Computed values

| Compound | Case | Functional | Remark | Average Cu–O bond length between deposited atoms and the substrate [Å] |
|---|---|---|---|---|
| fcc Cu(111) with an ordered adlayer of one O atom per primitive surface cell | primitive surface cell | r2SCAN | the layer's order was imposed | 1.86 |